| compound | symmetry | system | method | remark | substitution energy [eV] |
|---|---|---|---|---|---|
| PtIn2 | Fm-3m | Au substituting for Pt, 1 in 8 | DFT (PBEsol) | - | 0.64 |
| Mo3WS5Se3 | Cm | Sb_Mo center (site 1 of 3), 1 in every 6 substituted | PET-OMat-S+D3(BJ) (machine-learned potential) | - | 4.96 |
| WMo3SeTe7 | P3m1 | As substituting for Te (site 5 of 7), 1 in 28 | rVV10 | - | 0.58 |
| In2Al2P3Sb | Pm | Ge substituting for P (site 2 of 3), 1 in 12 | DFT (PBE) | doubtful: it includes the strain energy of another functional's geometry | 1.53 |
| ordered Mg0.5Zn0.5O | Ama2 | Al_Zn center (site 1 of 2), 1 in every 8 substituted | DFT (PBE) | - | -2.48 |
| ordered Ge0.75Si0.25 | P-6m2 | P_Ge center (site 1 of 3), 1 in every 24 substituted | r2SCAN meta-GGA | - | 0.41 |
| MoWSe3Te | P3m1 | I_Te center (next to 3 Mo), 1 in every 6 substituted | DFT (PBE) | doubtful: it includes the strain energy of another functional's geometry | 1.07 |
| Nb2LiNaO6 | R3 | Mg_Li center, 1 in every 4 substituted | PET-OMat-S (machine-learned potential) | - | -0.85 |